formula  space group  system  theory  remark  result
MnCr2O8  P-3  sheet, 2 layers  HSE06  -  largest atomic spin magnetic moment 2.670 Bohr magnetons
Ge7S3Se2Te2  Cm  neutral Se-on-Te antisite (site 2 of 2), 42-atom cell, from the pure elements  LDA  doubtful: it includes the strain energy of another functional's geometry  energy of formation -0.35 eV
La2NiAu2  #12  (010) surface, 8.0 Å thick film  TASK  -  density of states within about 0.2 eV of the Fermi energy 0.549 states/eV per atom
PbMnBr4  #10  atomically thin sheet, 1 layer thick  r2SCAN+rVV10  -  formation enthalpy -1.26 eV atom⁻¹
RbAu3Si  R3  Ge substituting for Si, 1 in 7  r²SCAN  -  calculated E_LUMO − E_HOMO 0.177 eV
ScNiAlN  #129  (100) surface, 8.3 Å thick film  PBEsol+DMFT  -  calculated band-gap energy 0.00 eV
Mo3Ir  Pm-3n  Pd substituting for Ir, 1 in 8  optB86b-vdW  -  density of states within about 0.4 eV of the Fermi energy 1.099 states/eV per atom
tetrapalladium sulfide (Pd4S)  #114  -  SevenNet-l3i5 (machine-learned potential)  -  C44 27.48 GPa; ν_VRH 0.395; longitudinal sound speed in the polycrystalline material 4.338 km/s; transverse sound velocity v_t of the polycrystalline aggregate 1.811 km/s; Debye temperature (elastic) 245.5 K
Sc3AlO6  C2/m  Ti substituting for Sc (5-fold site), 1 in 12  HSE06  -  substitution energy E_sub 1.63 eV
Ba2SrTi3O9  #35  neutral Va_O (site 2 of 4), vs. pure elements, 30 atoms/cell  MACE-MPA-0 (machine-learned potential)  -  energy of formation 4.95 eV
Ti3W4  #166  (0001) surface, 19.0 Å thick film  HSE12s  -  calculated band-gap energy 0.00 eV
NiTaO4  I41md  (110) surface, 9.3 Å film  HSE06  -  largest atomic spin magnetic moment 1.029 Bohr magnetons
M-type gadolinium orthotantalate  #15  Bi_Gd, 1 in every 4 substituted  PBEsol  -  total spin moment per cell 21 Bohr magnetons; largest atomic spin magnetic moment 6.874 Bohr magnetons
HfZrS4  #15  atomically thin sheet, 2 layers thick  SCAN+rVV10  -  EA 5.26 eV
Cr5Ge3C  P63/mcm  Co substituting for Cr (8-fold site), 1 in 20  SevenNet-l3i5 (machine-learned potential)  -  substitution energy E_sub -0.46 eV
Sc4CuAg5  Cmmm  -  HSE06  -  formation enthalpy -0.26 eV atom⁻¹